DFT results

MoW$_{3}$S$_{7}$O in Pm, monoclinic; r2SCAN (remark: doubtful: it includes the strain energy of another functional's geometry); ΔE$_{mix}$ vs. Pmm2 W$_{3}$MoS$_{8}$ and Pmm2 W$_{3}$MoO$_{8}$: 39.44 meV per atom